DFT results

With PBEsol, we obtain for ScInGa2O6 in Cm an energy of mixing from InGaO3 and ScGaO3 in the Cm structure of 6.626 meV/atom.